Task: estimate the PBEsol+DMFT result for tetragonal La1 Mn1 N1 Si1 in P4/nmm.
Answer: largest lasting moment of a d shell in the paramagnet 1.962 μB and largest instantaneous moment of a d shell 2.627 μB

Task: estimate the PBEsol+DMFT result for neutral cobalt on the titanium site in tetragonal Co3 Sc1 Ti2 in P4/mmm (24-atom cell).
Answer: largest lasting moment of a d shell in the paramagnet 1.186 μB and largest instantaneous moment of a d shell 1.687 μB

Task: estimate the PBEsol+DMFT result for IrCoGa2 in Fm-3m.
Answer: largest lasting moment of a d shell in the paramagnet 0.368 μB and largest instantaneous moment of a d shell 1.419 μB

Task: estimate the PBEsol+DMFT result for neutral cobalt on the tin site in cubic Co1 Fe2 Sn1 in F-43m (32-atom cell).
Answer: largest lasting moment of a d shell in the paramagnet 2.527 μB and largest instantaneous moment of a d shell 2.732 μB